Computed values

Task: estimate the r2SCAN with semicore states result for an O atom (bonded to 1 In, 1 Ga and 1 Zn at 1.80 to 2.10 Å) in underdense amorphous InGaZnO₄ of density 4.75 g/cm³ (defect-free, melt-quenched sample 6) (remark: such values missed their lab check; a learned potential made the glass).
Answer: quadrupole coupling C_Q of ¹⁷O -4.30 MHz